DFT-PBEsol run on trigonal lithium metaniobate finished: C44 = 61.67 GPa, Poisson's ratio (Voigt–Reuss–Hill average) = 0.258, isotropic aggregate VP = 6.637 km/s, transverse acoustic velocity vT in polycrystalline form = 3.792 km/s, Debye temperature from elastic constants = 572.8 K [experimental value: C44 60 GPa (single crystal, constant field), Poisson's ratio 0.25, longitudinal speed of sound 6.57 km/s (acoustic velocity for backward Brillouin scattering), transverse speed of sound 3.777 km/s (trigonal, single crystal, 293 K, Hill average of single-crystal constants, adiabatic, resonance), Debye temperature 571 K (single crystal, from elastic constants, niobium-rich crystal, from measured elastic constants)]